- charge-compensated Li-doped tetragonal HfO$_2$ (P42/nmc) with Li on 6.25% of cation sites and vacancies on 4.69% of O sites, stress-free, one quasi-random Hf30Li2O61 cell: r2SCAN+rVV10 (remark: the tetragonal cell is distorted, and is tetragonal only on average) mean Bader charge of Li 0.91 e, mean Bader charge of Hf 2.73 e, mean Bader charge of O -1.37 e
- aqueous-phase scission of the germanium–silicon bond in GeH(SiH$_3$)$_2$-SiH$_3$ (a molecular model for SiGe) by the NH$_2$O⁻ ion, 3 further explicit waters, etchant at 1 mol/L, direct path with no adduct: ωB97M-V/C-PCM//B3LYP-D4 (remark: this method missed its lab check) Gibbs energy of the reactant complex relative to the separated reactants (25 °C) 31.0 kJ/mol, Gibbs energy of the intermediate relative to the separated reactants (with the bond broken and a new group on the center, 25 °C) 108.4 kJ/mol, Gibbs energy of the second transition state relative to the separated reactants (Ge-O forms and H transfer, 25 °C) 124.1 kJ/mol, Gibbs energy of the product complex relative to the separated reactants (25 °C) 37.1 kJ/mol
- cubic hafnium mononitride (#225), Os interstitial (Os$_{i}$): RPBE on r2SCAN geometries (remark: not checked against measurements; it pushes an atom of N off its site) solution energy (against bulk Os) 9.83 eV
- hydroxylated m-HfO$_2$($\bar{1}$11) slab with 2.3 singly coordinated and 2.3 bridge-bonded OH groups per nm² of surface, surface O atom (bonded to H and Hf, and to Ru of the adsorbate; 0.1 Å above the adsorbate-free surface's top heavy atom) beside the adsorbed product of the step Ru(dmbd)(CO)3 → Ru(dmbd)(CO)2* + CO (dmbd = 2,3-dimethylbutadiene), coverage 0.76 per nm²: PBEsol ΔSCF on r2SCAN+rVV10 geometries (remark: its lab check passed, but had no case like this; the product may have lower forms) core-level O 1s binding energy (from the vacuum level of the adsorbate-free surface, calibrated to one measured line) 536.39 eV, core-level O 1s binding-energy shift (relative to the substrate's own line) 1.04 eV